Calculated properties

- Ca4MgTe2S3 in Imm2: DFT-LDA (remark: doubtful) average electron effective mass 0.41 mₑ
- Na2LiN9 in C2/m: r2SCAN meta-GGA average electron effective mass 1.24 mₑ
- AgGaSiSe4 in I-4: r2SCAN+SOC average electron effective mass 0.22 mₑ
- NaBiSSe in R3m: mTASK average electron effective mass 0.29 mₑ
- Mg2ZnN2 in C2/m: r2SCAN+D3(BJ) average electron effective mass 0.22 mₑ
- AgCu2VSe4 in P-42m: DFT (PBEsol) average electron effective mass 1.62 mₑ
- ZnIr2Se4 in Fd-3m: r2SCAN meta-GGA average electron effective mass 0.27 mₑ
- PdGeS4 in C2/m: TASK average electron effective mass 0.54 mₑ